Computed values

With PBE+D3(BJ), we obtain for tetradymite-type Sb2SeTe2 (+2.25% biaxial strain in the (0001) plane) a lattice strain perpendicular to the (0001) planes of -2.475 %.
Calculations on NbWSSe3 (P3m1) (+1% biaxial strain in the (0001) plane) with r2SCAN+D3(BJ) yield a lattice strain perpendicular to the (0001) planes of -0.304 %.